DFT results

Within r²SCAN, monoclinic ordered AgTe0.5Se0.5S (Cc, #9) is found to have an occupied Se 4p band center relative to the valence band maximum of -2.62 eV, a n(S 3p) per atom summed over filled states of 4.7 and an occupied S 3p band center relative to the valence band maximum of -3.13 eV.
cubic C3 La1 Y1 (I2_13, #199) was studied in r²SCAN, where its cell volume per atom equals 16 Å³ per atom.
Within r2SCAN shifted to the HSE06 gap, tetragonal Ag1 S2 Y1 (P-42_1m, #113) is found to have a refractive index in the long-wavelength limit of 2.56, a high-frequency dielectric constant of 6.56, a refractive index at 589 nm of 2.76, a double refraction at long wavelengths of 0.090, a birefringence at 589 nm of 0.094 and a photon energy hν at the 1 per micron onset of direct absorption of 2.81 eV.
Within r²SCAN, monoclinic Ag2 F8 Ga1 Sr1 (P2/m, #10) is found to have a site-projected magnetic moment of Ag of 0.33 Bohr magnetons.